DFT results

orthorhombic SrPdH4 [Immm], under +4.5% shear between [001] and [100]
functional: DFT (r2SCAN)
E(ε) − E(0): 0.775 meV atom⁻¹
tangential stress: 0.449 GPa

CuAu-ordered CuAlSe2 [P-4m2], [110] axis strained uniaxially by -1.6%
functional: r²SCAN+D3(BJ)
E(ε) − E(0): 0.654 meV atom⁻¹
σ (uniaxial, tension positive): -0.623 GPa

hexagonal SiSn [P6_3mc], biaxially strained by +2% in the (0001) plane, cell otherwise fixed
functional: DFT (PBEsol)
E(ε) − E(0): 9.954 meV atom⁻¹
half-trace of the in-plane stress tensor (compression negative): 2.800 GPa

moncheite (PtTe2), under +1.5% shear between [1-100] and [11-20]
functional: PET-MAD-S 1.6 (machine-learned potential)
E(ε) − E(0): 0.676 meV atom⁻¹
tangential stress: 0.559 GPa

orthorhombic Ta3Nb5Pt2 [Amm2], under +2.4% shear between [010] and [100]
functional: PET-MAD-S 1.6 (machine-learned potential)
E(ε) − E(0): 2.395 meV atom⁻¹
tangential stress: 1.859 GPa

Fr2AgAsCl6 [Fm-3m], -1.2% biaxial strain in the (001) plane
functional: r²SCAN+rVV10
E(ε) − E(0): 1.597 meV atom⁻¹
half-trace of the in-plane stress tensor (compression negative): -0.782 GPa

L10 AuCu [P4/mmm], -2.4% uniaxial strain along [001], other dimensions held
functional: DFT (r2SCAN)
remark: doubtful: the k-mesh, or the interpolation on it, may be too coarse
E(ε) − E(0): 5.589 meV atom⁻¹
σ (uniaxial, tension positive): -4.525 GPa

calcite CaCO3, biaxially strained by +1.5% in the (10-10) plane
functional: DFT (PBEsol)
E(ε) − E(0): 1.554 meV atom⁻¹
half-trace of the in-plane stress tensor (compression negative): 1.638 GPa

monoclinic KBr2 [C2/m], biaxially strained by +4.5% in the (100) plane
functional: AM05
E(ε) − E(0): 5.867 meV atom⁻¹
half-trace of the in-plane stress tensor (compression negative): 0.476 GPa

tetragonal Zn2SSe [I-42d], biaxially strained by +0.5% in the (110) plane
functional: Stillinger-Weber (force field)
E(ε) − E(0): 0.499 meV atom⁻¹
half-trace of the in-plane stress tensor (compression negative): 0.739 GPa

tetragonal Rb2TeO2F4 [I4/m], [001] axis strained uniaxially by -2.4%
functional: DFT (r2SCAN)
E(ε) − E(0): 0.471 meV atom⁻¹
σ (uniaxial, tension positive): -0.307 GPa

trigonal KLiPdCl6 [P312], biaxially strained by -1.6% in the (11-20) plane
functional: PET-OMat-S (machine-learned potential)
E(ε) − E(0): 0.993 meV atom⁻¹
half-trace of the in-plane stress tensor (compression negative): -0.374 GPa

tetragonal Ta5Rh [P4/mmm], biaxially strained by -2% in the (001) plane
functional: HSE12
remark: doubtful
E(ε) − E(0): 13.00 meV atom⁻¹

rhombohedral CdZnSSe [R3m], -4.5% uniaxial deformation along [0001], cell otherwise fixed
functional: Stillinger-Weber (force field)
E(ε) − E(0): 19.32 meV atom⁻¹
σ (uniaxial, tension positive): -5.920 GPa

Si7Ge9 [P3m1], +0.8% uniaxial strain along [0001]
functional: PET-OMat-S (machine-learned potential)
E(ε) − E(0): 0.642 meV atom⁻¹
σ (uniaxial, tension positive): 1.204 GPa

monoclinic BaHBrCl [Pm], biaxially strained by +0.5% in the (001) plane
functional: MACE-MPA-0 (machine-learned potential)
E(ε) − E(0): 0.179 meV atom⁻¹
half-trace of the in-plane stress tensor (compression negative): 0.188 GPa